Crystal  System  Method  Remark  Result
α-Al$_{2}$O$_{3}$(0001) (hydroxylated, bridging OH: 15.3 nm⁻²)  band of the O-H stretch of weakly hydrogen-bonded OH bonded to two Al and Mo (one mode per cell) at the reacting site before the step O-H* + (O)2MoF4* → (O)3MoF3* + HF (earlier: MoF6 binds at O-H and loses F as HF, then the grafted group loses F as HF to another O-H), simulation cell of 1.4 nm²  DFT (PBEsol)  not checked against measurements  IR intensity per cell with the field normal to the surface 1.1 km/mol
H/Si(100)-(2×1) at 1 ML coverage (one H on each dimerized Si)  band of the symmetric B-H stretch of BH2 bonded to B (one mode per cell) at the reacting site after the step Si-H* + B2H6 → Si-B2H5* + H2, simulation cell of 1.2 nm²  DFT (PBEsol)  not checked against measurements; the product may have lower forms  IR intensity per cell with the field normal to the surface 0.4 km/mol
a-SiO$_{2}$ surface at a coverage of 4.1 OH/nm²  band of the antisymmetric C-H stretch of CH3 bonded to O (2 modes per cell) at the reacting site after the step O-H* + SiMe3(OMe) → O-SiMe2(OMe)* + CH4, simulation cell of 1.5 nm²  rev-vdW-DF2  not checked against measurements; one small patch, and a learned potential made the glass; the product may have lower forms  IR intensity per cell with the field normal to the surface 14 km/mol
AlN(10-10) with NH$_{2}$ and H coadsorbed one per site on all first-layer Al and N atoms respectively  band of the Al-N stretch of NH2 bonded to Al (mixed with the rock of NH2 bonded to Al; motion of the slab's own bonds; 4 modes per cell) at the reacting site before the step N-H* + Hf(NEtMe)4 → N-Hf(NEtMe)3* + HNEtMe, simulation cell of 0.9 nm²  rev-vdW-DF2  not checked against measurements  IR intensity per cell with the field normal to the surface 63 km/mol
a-HfO$_{2}$ surface at a coverage of 6.7 OH/nm²  band of the bend of OH bonded to two Hf (mixed with the antisymmetric Hf-O stretch of O bonded to two Hf; the 4th highest in wavenumber of 5 such; one mode per cell) at the reacting site before the step O-HfCl3* + H2O → O-HfCl2(OH)* + HCl (earlier: HfCl4 binds at O-H and loses Cl as HCl), simulation cell of 1.2 nm²  DFT (PBEsol)  not checked against measurements; one small patch, and a learned potential made the glass; rough, from few k-points  sum of the two in-plane components of the infrared intensity per cell 95 km/mol
hydroxylated (001)-oriented monoclinic ZrO$_{2}$ surface with 7.5 × 10¹⁴ bridging OH/cm²  band of the O-H stretch of OH bonded to two Zr (one mode per cell) at the reacting site after the step O-H* + MoO2Cl2 → O-MoO2Cl* + HCl, simulation cell of 1.1 nm²  DFT (PBEsol)  not checked against measurements; the product may have lower forms  IR intensity per cell with the field normal to the surface 32 km/mol
Ir(111), with a quarter layer of O in fcc hollows (2×2)  band of the symmetric Ru-C stretch of CH bonded to two C and Ru (one mode per cell) at the reacting site after the step RuCp2 → C10H9Ru* + H* (RuCp2 dissociates at a C-H bond of a ring), simulation cell of 1.0 nm²  r2SCAN+rVV10  not checked against measurements; the product may have lower forms  IR intensity per cell with the field normal to the surface 0.0 km/mol
pristine Ru(0001)  band of the bend of SiH bonded to three Ru (2 modes per cell) at the reacting site after the step SiH3* → SiH2* + H* (earlier: SiH4 dissociates at its bond to H), simulation cell of 1.0 nm²  rev-vdW-DF2  not checked against measurements; other bonds also changed, which the equation doesn't show; the product may have lower forms  IR intensity per cell with the field normal to the surface 0.0 km/mol
(111) surface of TiN with every site of the next N layer taken by NH  band of the antisymmetric Ti-N stretch of NH bonded to three Ti (mixed with the antisymmetric Ti-N stretch of N bonded to Mo and three Ti; 13 modes per cell) at the reacting site after the step N-H* + MoO2Cl2 → N-MoO2Cl* + HCl, simulation cell of 0.9 nm²  rev-vdW-DF2  not checked against measurements; an idealized termination; the product may have lower forms; less sure, as it couples to atoms that were held  IR intensity per cell with the field normal to the surface 0.7 km/mol
H$_{2}$S/zb-ZnS(110) (one molecule per top-layer Zn, 1/3 dissociated into SH and H)  band of the Mo-Cl stretch of Cl bonded to Mo (mixed with the skeletal bend at Mo bonded to Cl, two O and S; one mode per cell) at the reacting site after the step S-H* + MoO2Cl2 → S-MoO2Cl* + HCl, simulation cell of 1.2 nm²  r2SCAN+rVV10  not checked against measurements; the product may have lower forms  IR intensity per cell with the field normal to the surface 1.8 km/mol
NH$_{2}$/NH-terminated β-Si$_{3}$N$_{4}$(0001) (6.0 NH$_{2}$ nm⁻², 6.0 NH nm⁻²)  band of the torsion of NH2 bonded to Hf (mixed with the wag of NH2 bonded to Hf; one mode per cell) at the reacting site before the step N-HfCl(NH2)2* + NH3 → N-Hf(NH2)3* + HCl (earlier: HfCl4 binds at N-H and loses Cl as HCl, then NH3 replaces the grafted group's Cl with NH2, releasing HCl (twice)), simulation cell of 1.5 nm²  DFT (PBEsol)  not checked against measurements; less sure, as it couples to atoms that were held; rough, from few k-points  sum of the two in-plane components of the infrared intensity per cell 6.4 km/mol
a-InGaZnO$_{4}$ surface at a coverage of 6.9 OH/nm²  band of the Al-O stretch of O bonded to Al and two Zn (one mode per cell) at the reacting site after the step O-AlCl2* + H2O → O-AlCl(OH)* + HCl (earlier: AlCl3 monomer binds at O-H and loses Cl as HCl), simulation cell of 1.2 nm²  DFT (PBEsol)  not checked against measurements; one small patch, and a learned potential made the glass; the product may have lower forms  IR intensity per cell with the field normal to the surface 96 km/mol
clean Ge(001)-(2×1) surface  band of the rock of SiH2 bonded to Ge and Si (mixed with the rock of SiH3 bonded to Si; one mode per cell) at the reacting site after the step Si2H6(g) → Si2H5* + H* (at neighbouring atoms of two dimers in one row (bare Ge and bare Ge)), simulation cell of 2.6 nm²  rev-vdW-DF2  not checked against measurements; the product may have lower forms  IR intensity per cell with the field normal to the surface 0.2 km/mol
bare Mo(110)  band of the twist of NH2 bonded to Mo and N (mixed with the rock of NH2 bonded to Mo and N; one mode per cell) at the reacting site after the step N2H4 → NHNH2* + H* (N2H4 dissociates at a bond to H), 1.1 nm² cell  r2SCAN+rVV10  not checked against measurements; the product may have lower forms  IR intensity per cell with the field normal to the surface 0.0 km/mol
bare hexagonal La2O3(0001)  band of the symmetric C-H stretch of CH3 bonded to N (one mode per cell) at the reacting site after the step SiMe3(NMe2) → SiMe3* + NMe2*, 1.2 nm² cell  rev-vdW-DF2  not checked against measurements; the product may have lower forms  IR intensity per cell with the field normal to the surface 19 km/mol
pristine Cu(110)  band of the symmetric N-C stretch of CH3 bonded to N (one mode per cell) at the reacting site after the step SiMe3(NMe2) → SiMe3* + NMe2*, simulation cell of 1.1 nm²  r2SCAN+rVV10  not checked against measurements; the product may have lower forms  IR intensity per cell with the field normal to the surface 14 km/mol